First-principles data

crystal; space group; system; method; result
Sr₃InO; Pm3̄m; +2% biaxial strain in the (001) plane, other dimensions held; DFT (r2SCAN); "density of states within about 0.2 eV of the Fermi energy 0.819 states/eV per atom; Drude ħω_p (rms average over x, y and z) 3.077 eV; bare in-plane plasma frequency ωp,ab 3.010 eV; c-axis Drude plasma frequency 3.207 eV; direction-averaged ρλ 22.18 10⁻¹⁶ Ω m²; (ρλ)_ab 23.83 10⁻¹⁶ Ω m²"
CsO₃; P2₁; -; hybrid DFT (HSE06); mean atomic volume 20.9 Å³/atom
Ta₈Ir; I4/mmm; -; DFT (r2SCAN); "ρ_calc 17.33 g/cm3; mean NN distance 2.815 Å; unit-cell edge length a 9.727 Å; cell length c 3.321 Å; ⟨dNN⟩ (Ta site, 8-fold coordination) 2.834 Å"
CsNaSn₂O₃; C2; -; rev-vdW-DF2; theoretical minimum direct energy gap 1.725 eV
Ni₆In₂N; Fm3̄m; -; DFT-PBEsol; ΔHf -0.16 eV/atom
HfNbMo₆; P4/mmm; -; DFT-PBEsol; "density of states within about 0.2 eV of the Fermi energy 0.598 states/eV per atom; modulus of rigidity (Hill average) 97.09 GPa; aggregate Young's modulus Y (VRH) 256.8 GPa; C11 362.8 GPa; C12 207.3 GPa; C13 152.7 GPa"
Ca2AuP; R3m; -; Hartree-Fock; theoretical minimum direct energy gap 5.003 eV
Al₄AsTe₃; I4/mmm; -; DFT (r2SCAN); density of states within about 0.2 eV of the Fermi energy 0.304 states/eV per atom
PtAg3; Pm-3m; -; rSCAN; "density of states within about 0.2 eV of the Fermi energy 0.295 states/eV per atom; mean carrier speed at the Fermi energy 9.680 10⁵ m/s"
CaAgIn₂; Cmcm; -; hybrid DFT (HSE06); density of states within about 0.4 eV of the Fermi energy 0.261 states/eV per atom
Pd3TeSe; R3; -; vdW-DF; mean atomic volume 22.4 Å³/atom
ordered In₀.₈Al₀.₂N; Imm2; +2.4% uniaxial strain along [010], other dimensions held; DFT (r2SCAN); theoretical minimum direct energy gap 0.265 eV
Cd₅MgS₆; C2/m; -; DFT-PBEsol; ΔHf -0.71 eV/atom
PdZn₃; P6₃/mmc; -; DFT (r2SCAN); ΔHf -0.35 eV/atom
CdPtSn2O6; Cmmm; +0.75% uniaxial strain along [001]; DFT-PBEsol; "density of states within about 0.2 eV of the Fermi energy 0.075 states/eV per atom; strain energy 0.456 meV per atom; uniaxial stress σ (positive in tension) 1.576 GPa"
ZrC₂; P6/mmm; on the lattice of ZrB2; hybrid DFT (HSE06); theoretical energy band gap 0.00 eV